Calculated properties

Crystal; Space group; Case; Theory; Remark; Result; measured
tetragonal (P42/nmc) HfO2:Nd with Nd at a cation-site fraction of 6.25% and compensating V_O at an O-site fraction of 1.56%; -; in-plane lattice fixed to the polar phase's (111) plane at +2% biaxial strain, most stable orientation of this phase, one Hf30Nd2O63 special quasirandom structure; DFT (r2SCAN); "the same calculation in r2SCAN+rVV10 missed its lab check; the tetragonal cell is distorted, and is tetragonal only on average"; "mean strain-clamped static permittivity, electronic plus ionic 30.7; static κ normal to the film at fixed strain, fourfold axis about 55° off the film normal 24.5; ε_min^S (static, smallest principal value) 22.6; intermediate principal clamped static permittivity ε^S 27.1; maximum principal static dielectric constant, strain-clamped 42.6"; -
one Ir atom on a free-standing 1H-WS2 sheet with an isolated W vacancy; -; at the highest point of the minimum-energy path through the sheet; r2SCAN+rVV10; a lower path may be missing; "vertical distance from the sheet midplane 0.27 angstrom; Bader effective charge of Ir, positive for electron loss 0.32 e; m_Hirshfeld(Ir) 0.10 μB; total spin moment of the cell 1 μB; shortest Ir-S distance 2.25 angstrom; shortest Ir-W distance 2.96 angstrom"; -
hydrogenated amorphous silicon carbide (SiC:H) with 42% H (modelled as Si40C44H60); -; one H2O molecule, at one cell's bottleneck, in a ring of 9 Si and 9 C atoms, centred 1.56 Å from the nearest atom of the undisturbed glass, closest contact H to H 1.46 Å; transition-state theory on r2SCAN+rVV10; "not checked against measurements; the glass is a bond-switching model; may hold only below about 10^5 Pa; a lower path may be missing; uncertain by an order of magnitude or more; a real film may be far more permeable"; log₁₀ gas permeability in mol·m/(m²·s·Pa), that cell, dilute limit, 25 °C -34.7; -
manganese cluster containing 4 atoms on alpha-cristobalite SiO2(101), single silanol density 4.9 per nm²; -; unreacted with the surface; DFT (PBEsol); "the same calculation in r2SCAN+rVV10 missed its lab check; rests on an intact structure that is metastable against reacting with the surface; the program warned about an electronic state; its magnetic state differs between methods"; energy of the heaped or upright form less the flat-lying form -0.45 eV; -
CF3COOH adsorbed on fluorinated α-Al2O3(0001), with 15.3 bridging F per nm²; -; coverage 0.73 per nm², intact; r2SCAN+rVV10; -; "E_def(surface) 0.01 eV; energy cost of distorting the adsorbate from its free geometry to its adsorbed geometry 0.01 eV; adsorbate-slab interaction energy, excluding deformation energies -0.38 eV; Ec^nl contribution to E_ads -0.24 eV"; -
the gas-phase dissociative electron attachment e⁻ + Ru(acac)(CO) → Ru(CO) + acac⁻; -; acac: acetylacetonato; PBE0-D3(BJ)//ωB97X-D3(BJ); not checked against measurements; minimum energy thermochemically required for the reaction at 0 K 1.07 eV; -
hexagonal GaN; -; Ge_Ga-O_N, charge 0, Cs symmetry, atom: the defect's O, with 3 Ga as neighbours; DFT (r2SCAN); -; "on-site IFC along the stiffest principal axis (rest of the lattice fixed) 20.9 eV/Å²; on-site IFC (intermediate axis, other atoms fixed) 20.4 eV/Å²; lowest eigenvalue of the single-atom Hessian (all other atoms frozen) 6.31 eV/Å²"; -
dissociation of adsorbed CH2CC into adsorbed CHCC and H on Co(0001); -; -; RPBE//rev-vdW-DF2; not checked against measurements; reaction energy with each species adsorbed separately 0.33 eV; -
bare (010) surface of NiSi (space group Pnma, b < a and b < c); -; "P atom (in PH2; bonded to 2 H, and to 2 Si of the surface) of reacted PH3 (split into PH2 (on Si) and H (on Si)), at a coverage of 0.89/nm²"; r2SCAN ΔSCF on r2SCAN+rVV10 geometries; "its lab check passed, but had no case like this; the thin slab distorts; the surface is metastable, as it has a lower form; other products may be lower"; EB(P 2p3/2) (EF = 0, calibrated to one experimental line) 130.32 eV; -
diamond cubic Si; Fd-3m, No. 227; Ba_Si defect; r2SCAN with HSE06 band edges; not converged with the cell's size; "transition level ε(+/0) measured from the VBM 0.55 eV; transition level ε(+/0) measured down from the CBM 0.60 eV; transition level ε(0/-) measured from the VBM 0.83 eV; transition level ε(0/-) measured down from the CBM 0.31 eV"; Si (Fd-3m): defect level below the conduction band = 0.32 eV (for Ba, donor), defect level above the valence band = 0.5 eV (for Ba, acceptor)
bare m-HfO2(001) + 2.8 HF(ads)/nm² in a rearranged geometry; -; reaction HF(g) → HF(surface, split or whole), cell area 1.05 nm²; (RPA+rSE)@PBEsol//r2SCAN+rVV10; "not checked against measurements; a rebuilt layer, which a real surface needn't reach; rSE may overbind here"; mean ΔE_rxn from zero up to this coverage -2.55 eV; -
c-[C(CH(CH3)2)CH(O)CHC(CH3)CHCH]* + O* → c-[C(CH(CH3)2)CH(O)CHC(CH2)CHCH]* + OH* on Ru(0001); -; -; harmonic transition-state theory on rev-vdW-DF2; this method missed its lab check on barriers; "log10 of the forward rate coefficient in s⁻¹ per surface site at 200 °C, for unit coverages of the reactants 0.8; log10 of the forward rate coefficient in s⁻¹ per surface site at 300 °C, for unit coverages of the reactants 3.0; log10 of the forward rate coefficient in s⁻¹ per surface site at 400 °C, for unit coverages of the reactants 4.5; log10(k_rev/s⁻¹) at 300 °C, per site at unit coverages 3.6"; -
gaseous SnMe3(SiMe3); -; name: trimethyl(trimethylsilyl)tin; binary-encounter-Bethe (BEB) theory on Hartree-Fock orbitals with an ωB97M-V threshold; not checked against measurements; "peak value of the total electron ionisation cross-section Q_ion 25.1 Å²; electron energy at which the ionization cross section peaks 68 eV"; -
bare Ru(0001) against amorphous Si3N4 having 4.3 NH2 and 4.3 NH sites per nm²; -; "initial uptake of bis(ethylcyclopentadienyl)ruthenium after the inhibitor N,N-dimethylaniline (100 Pa; a layer with a one-molecule gap in each cell wherever it stays), precursor partial pressure 10 Pa"; transition-state theory on optB88-vdW//r2SCAN+rVV10 (no better than guessing on published processes); "r2SCAN+rVV10 missed its lab check on sticking probabilities; first steps on ideal surfaces, not a film's selectivity; one patch of a glass that a learned potential made; the slab has a lower form; this approach missed its lab check on selectivity; uptake on Ru(0001) is rough; uptake on Si3N4 is rough"; "log10(R_Ru(0001)/R_Si3N4) for uptake at 150 °C 20.4; log10(R_Ru(0001)/R_Si3N4) for uptake at 250 °C 17.5; log10(R_Ru(0001)/R_Si3N4) for uptake at 350 °C 15.5"; -
bare Ni(111) following chlorine adsorption, 4.8 × 10¹⁴ cm⁻² Cl added; -; reaction HCl(g) → Cl(surface) + 1/2 H2(g), cell area 0.62 nm²; RPBE//r2SCAN+rVV10; "r2SCAN+rVV10 missed its lab check; its electronic state is in doubt"; mean ΔE_rxn from zero up to this coverage -0.79 eV; -
α-SnO; P4/nmm, No. 129; Cl_O defect, using elemental reference phases for the atomic chemical potentials; hybrid DFT (HSE06); "an unsure finite-size correction; not checked against measurements"; "E_form (EF at midgap) 3.44 eV; favoured charge state with the Fermi energy at the middle of the band gap 1 e; ΔEf(q = +1) with the Fermi energy at the VBM 3.27 eV"; -